r2SCAN predicts that Sc3SbO6 in R-3 has a shear modulus of 63 GPa and a Young's modulus of 168 GPa.
r2SCAN predicts that CaZn2P2 in P-3m1 has a shear modulus of 51 GPa and a Young's modulus of 124 GPa.
r2SCAN predicts that Al₇TlTe₁₆O₄₄ in P1 has a shear modulus of 34 GPa and a Young's modulus of 85 GPa.
r2SCAN predicts that ZrNa₂GeO₅ in P2₁/c has a shear modulus of 54 GPa and a Young's modulus of 137 GPa.
r2SCAN+rVV10 gives Zn₂Mg₃Li₉ in Immm a shear modulus of 13 GPa and a Young's modulus of 33 GPa.
r2SCAN predicts that W₃Y₂O₁₂ in C2/c has a shear modulus of 39 GPa and a Young's modulus of 101 GPa.
r2SCAN+rVV10 gives (C6H13N2)(H2AsO4)·H2O in P-1 a shear modulus of 8 GPa and a Young's modulus of 21 GPa.
r2SCAN gives Zr₄CN₃ in C2/m a shear modulus of 167 GPa and a Young's modulus of 412 GPa.
r2SCAN+rVV10 predicts that Sc4N in C2/c has a shear modulus of 39 GPa and a Young's modulus of 101 GPa.
r2SCAN predicts that Ti₅HfN₆ in C2/m has a shear modulus of 188 GPa and a Young's modulus of 462 GPa.
r2SCAN predicts that MgZrGa2 in P4/mmm has a shear modulus of 65 GPa and a Young's modulus of 158 GPa.
r2SCAN+U gives MoScO₃ in R3̄ a shear modulus of 72 GPa and a Young's modulus of 193 GPa.
r2SCAN gives La₂RbSe₃ in P6₃/mmc a shear modulus of 23 GPa and a Young's modulus of 59 GPa.
r2SCAN gives chalcopyrite BeSiP₂ a shear modulus of 76 GPa and a Young's modulus of 183 GPa.
PBEsol predicts that Hf6CN2 in P-31m has a shear modulus of 61 GPa and a Young's modulus of 163 GPa.
r2SCAN+rVV10 gives inverse trirutile Cr2WO6 in P42/mnm a shear modulus of 112 GPa and a Young's modulus of 290 GPa.